Simulation summary

## LaOH (space group F-43m), neutral lithium interstitial (Li_i), 24-site supercell, all Δμ = 0 relative to the elemental phases
AM05 results
remark: doubtful: it includes the strain energy of another functional's geometry
formation energy: 1.36 eV

## Ga5ZnSc (space group P4/mmm), neutral gallium self-interstitial (Ga_i), 28-site supercell, all Δμ = 0 relative to the elemental phases
GGA-PBEsol results
formation energy: 0.66 eV

## La8Si5As (space group I-4), neutral lanthanum-site vacancy (VLa) (site 2 of 2), 28-site supercell, all Δμ = 0 relative to the elemental phases
r²SCAN results
formation energy: 2.93 eV

## ordered In0.75Ga0.25P0.375As0.625 (space group P1), neutral antisite gallium on the phosphorus sublattice (GaP) (next to 2 Ga and 2 In), 32-site supercell, all Δμ = 0 relative to the elemental phases
PET-OMat-S+D3(BJ) (machine-learned potential) results
formation energy: 1.72 eV

## Mn2FeC6N6 (space group P-31m), neutral Mn vacancy, 30-atom cell, from the pure elements
SCAN+rVV10 results
remark: doubtful: it includes the strain energy of another functional's geometry
formation energy: 3.67 eV

## ZrLi2Rb2Te4 (space group C2), neutral antisite lithium on the zirconium sublattice (LiZr), 36-site supercell, all Δμ = 0 relative to the elemental phases
r²SCAN results
formation energy: 2.87 eV

## Cu3KRb2As2 (space group R-3m), neutral rubidium self-interstitial (Rb_i), 32-site supercell, all Δμ = 0 relative to the elemental phases
r2SCAN+SOC results
formation energy: 2.18 eV

## Si7Ge3Sn4 (space group P1), neutral germanium-site vacancy (VGe) (next to 3 Si and 1 Sn), 28-site supercell, all Δμ = 0 relative to the elemental phases
MACE-MPA-0 (machine-learned potential) results
remark: doubtful: a label or description may not fit the structure that was computed
formation energy: 0.58 eV

## ZrAuInSn (space group Pmmm), neutral In vacancy, 32-atom cell, from the pure elements
GGA-PBEsol results
formation energy: 0.58 eV

## Cs2Sb (space group Pnma), neutral antimony-site vacancy (VSb) (11-fold site), 48-atom cell, Cs-rich growth conditions
r2SCAN+rVV10 results
formation energy: 0.31 eV

## ordered Ba0.5Sr0.5Al2 (space group F-43m), neutral aluminum-site vacancy (VAl), 24-site supercell, all Δμ = 0 relative to the elemental phases
DFT-LDA results
remark: doubtful: it includes the strain energy of another functional's geometry
formation energy: 1.21 eV

## HfZrMoIr (space group F-43m), neutral Ir vacancy, 32-atom cell, from the pure elements
r²SCAN results
formation energy: 4.42 eV

## Pt9MnSc2 (space group P4/mmm), neutral hydrogen interstitial (H_i), 24-site supercell, all Δμ = 0 relative to the elemental phases
r²SCAN results
formation energy: 0.45 eV

## SiO2 (silicon dioxide) (space group Cmc21), neutral oxygen self-interstitial (O_i), 24-atom cell, O-rich growth conditions
GGA-PBEsol results
formation energy: 1.80 eV

## ordered Zr3In0.5Al0.5 (space group Pm-3), neutral aluminum-site vacancy (VAl), 32-site supercell, all Δμ = 0 relative to the elemental phases
GGA-PBEsol results
formation energy: 3.64 eV

## YZr3Al8 (space group P3m1), neutral Al vacancy (site 2 of 4), 36-atom cell, from the pure elements
TM results
remark: doubtful: it includes the strain energy of another functional's geometry
formation energy: 2.72 eV

## ordered Sr0.25Ca0.75Zn2 (space group P3m1), neutral antisite strontium on the calcium sublattice (SrCa) (next to 3 Ca, 1 Sr and 12 Zn), 36-site supercell, all Δμ = 0 relative to the elemental phases
GGA-PBEsol results
formation energy: 0.34 eV

## Al2W3Zr3C4 (space group P-3m1), neutral aluminum-site vacancy (VAl), 48-site supercell, all Δμ = 0 relative to the elemental phases
r²SCAN results
formation energy: 2.91 eV

## Ba2MgPd4Sb3 (space group P-4m2), neutral Sb-on-Pd antisite (site 1 of 3), 40-atom cell, from the pure elements
r²SCAN results
formation energy: 1.57 eV

## SnAl3Hf12 (space group P4/mmm), neutral antisite tin on the aluminum sublattice (SnAl) (site 2 of 2), 32-site supercell, all Δμ = 0 relative to the elemental phases
PET-OMat-S (machine-learned potential) results
formation energy: 0.00 eV

## Pd2HfMg (space group P63/mmc), neutral antisite palladium on the magnesium sublattice (PdMg), 32-site supercell, all Δμ = 0 relative to the elemental phases
OFR2 results
remark: doubtful: it includes the strain energy of another functional's geometry
formation energy: 0.16 eV

## BaSO4 (barium sulfate) (space group Pnma), neutral oxygen-site vacancy (VO) (site 2 of 3), 48-site supercell, all Δμ = 0 relative to the elemental phases
r2SCAN+D3(BJ) results
formation energy: 3.13 eV

## Zr2Y3N4 (space group P-3m1), neutral nitrogen-site vacancy (VN) (site 1 of 2), 36-site supercell, all Δμ = 0 relative to the elemental phases
r2SCAN-L results
remark: doubtful: it includes the strain energy of another functional's geometry
formation energy: 4.19 eV

## ordered MgS0.5Te0.5 (space group I-42d), neutral sulfur self-interstitial (S_i), 32-site supercell, all Δμ = 0 relative to the elemental phases
HSE results
formation energy: 0.91 eV

## BiSc4As2 (space group P21/m), neutral bismuth-site vacancy (VBi), 28-site supercell, all Δμ = 0 relative to the elemental phases
optB86b-vdW results
remark: doubtful: it includes the strain energy of another functional's geometry
formation energy: 3.28 eV

## W2NbS3Te3 (space group Cm), neutral tungsten-site vacancy (VW) (10-fold site), 27-site supercell, all Δμ = 0 relative to the elemental phases
HSE results
remark: doubtful: it includes the strain energy of another functional's geometry
formation energy: 3.84 eV

## Sr2ZnGa4Ge3 (space group P-4m2), neutral Ge-on-Ga antisite (site 1 of 3), 40-atom cell, from the pure elements
HSE results
remark: doubtful: it includes the strain energy of another functional's geometry
formation energy: 0.56 eV

## La6RuIr2Rh (space group R3), neutral Rh interstitial, 30-atom cell, from the pure elements
MACE-MPA-0 (machine-learned potential) results
formation energy: -0.77 eV

## SnNi2BaSb (space group P4/nmm), neutral antimony-site vacancy (VSb), 30-site supercell, all Δμ = 0 relative to the elemental phases
HSE results
remark: doubtful: it includes the strain energy of another functional's geometry
formation energy: 1.75 eV

## AuTi4SbN2 (space group P-6m2), neutral nitrogen-site vacancy (VN), 32-site supercell, all Δμ = 0 relative to the elemental phases
optB86b-vdW results
remark: doubtful: it includes the strain energy of another functional's geometry
formation energy: 4.19 eV

## CuV12Ge3 (space group Pmmm), neutral vanadium-site vacancy (v_V) (site 1 of 5), 32-site supercell, all Δμ = 0 relative to the elemental phases
GGA-PBEsol results
formation energy: 2.08 eV

## SnSi9 (space group I-4), neutral Si-on-Sn antisite, 40-atom cell, Sn-rich
HSE results
remark: doubtful: it includes the strain energy of another functional's geometry
formation energy: -0.30 eV